First-principles data

With PBEsol on HSE06 geometries, we obtain for Si on C's site (charge 0; 1.1 Å into the 4H-SiC from the interface at the Si face (0001) of 4H-SiC; nearest its centre are Si at 0.0 Å, Si at 2.2 Å and Si at 2.2 Å) in a stack of SiO2 on the basal planes of 4H-SiC (remark: atoms' shifts narrowly missed their lab check; one small model of the interface) a defect-induced initial-state C 1s binding-energy shift for one atom 3.2 Å from the defect center (3rd highest value among 3 site types at that distance) of -0.12 eV, an initial-state contribution to the defect-induced C 1s binding-energy shift ΔE_B of an individual atom 3.2 Å from the defect center (algebraically 2nd highest of 3 distinct shifts at that distance) of -0.05 eV, a defect-induced ΔE_B(C 1s) (initial state, one atom 3.2 Å from the defect center, highest of 3 distinct values there) of 0.02 eV, an initial-state contribution to the defect-induced C 1s binding-energy shift ΔE_B of an individual atom 3.3 Å from the defect center (algebraically lower of 2 distinct shifts at that distance) of -0.12 eV, an initial-state ΔBE(C 1s) due to the defect (avg. of 3 atoms, higher ΔBE of 2 site types 3.3 Å from defect center) of 0.01 eV and an initial-state O 1s binding energy shift due to the defect, for a single atom 3.3 Å from the defect centre of -0.10 eV.